First-principles data

melt-quenched amorphous Si<sub>0.56</sub>Ge<sub>0.23</sub>Na<sub>0.21</sub>O<sub>1.69</sub> by r2SCAN+rVV10 (remark: a learned potential made the glass) → dielectric constant (electronic part) 2.30, static dielectric constant ε<sub>0</sub> 5.57
melt-quenched amorphous hafnium silicon oxynitride (Hf<sub>0.87</sub>Si<sub>0.13</sub>O<sub>1.195</sub>N<sub>0.537</sub>) by r2SCAN+rVV10 (remark: a learned potential made the glass) → dielectric constant (electronic part) 5.13, static dielectric constant ε<sub>0</sub> 22.3
melt-quenched amorphous zirconium lanthanum magnesium hafnium oxynitride (Zr<sub>0.34</sub>La<sub>0.31</sub>Mg<sub>0.24</sub>Hf<sub>0.11</sub>O<sub>1.332</sub>N<sub>0.182</sub>) by r2SCAN+rVV10 (remark: a learned potential made the glass) → dielectric constant (electronic part) 4.50, static dielectric constant ε<sub>0</sub> 22.3
melt-quenched amorphous Ge<sub>0.43</sub>Se<sub>0.4</sub>As<sub>0.17</sub> by r2SCAN+rVV10 (remark: a learned potential made the glass) → dielectric constant (electronic part) 12.3, static dielectric constant ε<sub>0</sub> 19.7